First-principles data

Pca2_1 Hf0.5Zr0.5O2 (010) slab in vacuum (4 cation layers), clean slab, c as the polar axis, Hf layers alternating with Zr layers by r2SCAN on r2SCAN+rVV10 geometries (remark: not checked against measurements) → surface energy (mean of both faces) 1.94 J/m², energy relative to the bulk monoclinic (P21/c) phase 860.4 meV per cation, energy of the crystal that it was cut from relative to the bulk monoclinic (P21/c) phase 54.6 meV per cation, magnitude of the difference between its faces' vacuum levels 0.00 eV
slab model of the monoclinic ZrO2 (001) surface (P21/c, free-standing, 6 cation layers), ε_xx = ε_yy = -3%, clean slab by r2SCAN on r2SCAN+rVV10 geometries (remark: not checked against measurements) → surface energy (mean of both faces, relative to the equally strained crystal) 1.43 J/m², energy relative to the bulk monoclinic (P21/c) phase without strain 463.7 meV per cation, energy of the equally strained crystal that it was cut from relative to the bulk monoclinic (P21/c) phase without strain 88.9 meV per cation, magnitude of the difference between its faces' vacuum levels 0.00 eV
Pca2_1 HfO2 (100) slab in vacuum (4 cation layers), polar axis ∥ c, adsorbate-free by r2SCAN+rVV10 (remark: not checked against measurements) → surface energy (mean of both faces) 1.94 J/m², energy relative to the bulk monoclinic (P21/c) phase 809.8 meV per cation, energy of the crystal that it was cut from relative to the bulk monoclinic (P21/c) phase 44.8 meV per cation, magnitude of the difference between its faces' vacuum levels 0.00 eV